Calculated properties

Calculations on the (11-20) surface of MnCuGa (P-6m2) (6.1 Å film) with AM05 (remark: doubtful: it includes the strain energy of another functional's geometry) yield a surface energy of 1.90 J m⁻².